Computed values

Ta2CN [Cmc21], (110) surface, 4.1 Å film by rev-vdW-DF2 → workfunction 3.3 eV